Simulation summary

When the reaction Ta(NMe2)5 → Ta(NMe2)4* + NMe2* (Ta(NMe2)5 = pentakis(dimethylamido)tantalum) at a full inhibitor layer of aniline (bound by aniline → C6H6N* + ½ H2; 1.9 per nm²) on clean (0001) facet of Ru (slab cell with a surface area of 1.57 nm²) is calculated with optB88-vdW//r2SCAN+rVV10 (remark: not checked against measurements; a product has no bond to the surface, and might desorb), the ΔE_rxn (separated reactants → adsorbed products) is -0.55 eV.
When the reaction Ru(EtCp)2 → C14H17Ru* + H* (by C-H scission; Ru(EtCp)2 = bis(ethylcyclopentadienyl)ruthenium) at a full inhibitor layer of (dimethylamino)trimethylsilane (bound by SiMe3(NMe2) → SiC5H14N* + ½ H2; 2.0 per nm²), less one molecule per cell, on clean (110) facet of Mo (slab cell with a surface area of 1.54 nm²) is calculated with optB88-vdW//r2SCAN+rVV10 (remark: not checked against measurements), the ΔE_rxn (separated reactants → adsorbed products) is -2.60 eV.